Calculated properties

Formula & Symmetry & Case & Theory & Remark & Result \\
\hline
La2N2S & C2/c & electron transport & HSE06 + spin-orbit coupling & - & S (600 K, doping 1e+18 cm⁻³) -679 μV/K; S (600 K, doping 1e+19 cm⁻³) -482 μV/K; S (600 K, doping 1e+20 cm⁻³) -295 μV/K; S (600 K, doping 1e+21 cm⁻³) -131 μV/K \\
YTiO3F & C2/m & p-type carriers & HSE06 + spin-orbit coupling & - & S (600 K, doping 1e+18 cm⁻³) 833 μV/K; S (600 K, doping 1e+19 cm⁻³) 635 μV/K; S (600 K, doping 1e+20 cm⁻³) 436 μV/K; S (600 K, doping 1e+21 cm⁻³) 239 μV/K \\
Sn(SeO3)2 (tin(IV) selenite) & P2_1/c & p-type carriers & HSE06 + spin-orbit coupling & - & S (600 K, doping 1e+18 cm⁻³) 717 μV/K; S (600 K, doping 1e+19 cm⁻³) 519 μV/K; S (600 K, doping 1e+20 cm⁻³) 321 μV/K; S (600 K, doping 1e+21 cm⁻³) 134 μV/K \\
ordered InAs0.875P0.125 & F-43m & p-type carriers & HSE06 + spin-orbit coupling & - & S (600 K, doping 1e+18 cm⁻³) 517 μV/K; S (600 K, doping 1e+19 cm⁻³) 353 μV/K; S (600 K, doping 1e+20 cm⁻³) 179 μV/K; S (600 K, doping 1e+21 cm⁻³) 72 μV/K \\
NaSbF6 (sodium hexafluoroantimonate) & Fm-3m & electron transport & r2SCAN + spin-orbit coupling & - & S (600 K, doping 1e+18 cm⁻³) -568 μV/K; S (600 K, doping 1e+19 cm⁻³) -371 μV/K; S (600 K, doping 1e+20 cm⁻³) -184 μV/K; S (600 K, doping 1e+21 cm⁻³) -54 μV/K \\
Ba(NH3)(BH4)2 & Pnma & electron transport & HSE06 + spin-orbit coupling & - & S (600 K, doping 1e+18 cm⁻³) -729 μV/K; S (600 K, doping 1e+19 cm⁻³) -530 μV/K; S (600 K, doping 1e+20 cm⁻³) -332 μV/K; S (600 K, doping 1e+21 cm⁻³) -133 μV/K \\
TlBS2 & R-3m & p-type carriers & HSE06 + spin-orbit coupling & - & S (600 K, doping 1e+18 cm⁻³) 766 μV/K; S (600 K, doping 1e+19 cm⁻³) 567 μV/K; S (600 K, doping 1e+20 cm⁻³) 369 μV/K; S (600 K, doping 1e+21 cm⁻³) 172 μV/K \\
InAl3P4 & P-43m & holes & r2SCAN + spin-orbit coupling & - & S (600 K, doping 1e+18 cm⁻³) 693 μV/K; S (600 K, doping 1e+19 cm⁻³) 495 μV/K; S (600 K, doping 1e+20 cm⁻³) 300 μV/K; S (600 K, doping 1e+21 cm⁻³) 123 μV/K \\
Hg3Te2S & Cmc2_1 & electron transport & r2SCAN + spin-orbit coupling & The undoped crystal's own electrons and holes change the coefficient by 10 μV/K or more up to 10¹⁸ per cm³ at 300 K, up to 10¹⁹ at 600 K and up to 10¹⁹ at 900 K, and the second set's often at heavier doping and lower temperature too. Those values hang on the gap, and on giving electrons and holes the same relaxation time. r2SCAN usually makes a gap too narrow & S (600 K, doping 1e+18 cm⁻³) -79 μV/K; S (600 K, doping 1e+19 cm⁻³) -88 μV/K \\
Ba3In2O5Se & P4/mmm & p-type carriers & r2SCAN + spin-orbit coupling & The undoped crystal's own electrons and holes change the coefficient by 10 μV/K or more up to 10¹⁹ per cm³ at 900 K, and the second set's often at heavier doping and lower temperature too. Those values hang on the gap, and on giving electrons and holes the same relaxation time. r2SCAN usually makes a gap too narrow. HSE06 gives these bands a gap of 1.31 eV & S (600 K, doping 1e+18 cm⁻³) 626 μV/K; S (600 K, doping 1e+19 cm⁻³) 431 μV/K; S (600 K, doping 1e+20 cm⁻³) 241 μV/K; S (600 K, doping 1e+21 cm⁻³) 109 μV/K \\
LaTiNbO6 & C2 & electron transport & r2SCAN + spin-orbit coupling & The electrons are so heavy that they may hop rather than move in bands, which the calculation assumes & S (600 K, doping 1e+18 cm⁻³) -805 μV/K; S (600 K, doping 1e+19 cm⁻³) -607 μV/K; S (600 K, doping 1e+20 cm⁻³) -409 μV/K; S (600 K, doping 1e+21 cm⁻³) -214 μV/K \\
SmBi2O4I & P4/mmm & holes & r2SCAN + spin-orbit coupling & - & S (600 K, doping 1e+18 cm⁻³) 688 μV/K; S (600 K, doping 1e+19 cm⁻³) 489 μV/K; S (600 K, doping 1e+20 cm⁻³) 292 μV/K; S (600 K, doping 1e+21 cm⁻³) 112 μV/K \\
BaAg2GeSeS3 & P1 & electron transport & HSE06 + spin-orbit coupling & - & S (600 K, doping 1e+18 cm⁻³) -478 μV/K; S (600 K, doping 1e+19 cm⁻³) -288 μV/K; S (600 K, doping 1e+20 cm⁻³) -132 μV/K \\
GeSeS & Pmm2 & p-type carriers & r2SCAN + spin-orbit coupling & The undoped crystal's own electrons and holes change the coefficient by 10 μV/K or more up to 10¹⁸ per cm³ at 300 K, up to 10¹⁹ at 600 K and up to 10²⁰ at 900 K, and the second set's often at heavier doping and lower temperature too. Those values, of which some even have their sign reversed, hang on the gap, and on giving electrons and holes the same relaxation time. r2SCAN usually makes a gap too narrow. HSE06 gives these bands a gap of 0.92 eV & S (600 K, doping 1e+18 cm⁻³) -53 μV/K; S (600 K, doping 1e+19 cm⁻³) 304 μV/K; S (600 K, doping 1e+20 cm⁻³) 256 μV/K; S (600 K, doping 1e+21 cm⁻³) 78 μV/K \\
CaSn2O4 & Imma & p-type carriers & HSE06 + spin-orbit coupling & - & S (600 K, doping 1e+18 cm⁻³) 644 μV/K; S (600 K, doping 1e+19 cm⁻³) 446 μV/K; S (600 K, doping 1e+20 cm⁻³) 254 μV/K; S (600 K, doping 1e+21 cm⁻³) 96 μV/K \\
La2Zr2O7 & C2/m & electrons & HSE06 + spin-orbit coupling & - & S (600 K, doping 1e+18 cm⁻³) -498 μV/K; S (600 K, doping 1e+19 cm⁻³) -302 μV/K; S (600 K, doping 1e+20 cm⁻³) -127 μV/K \\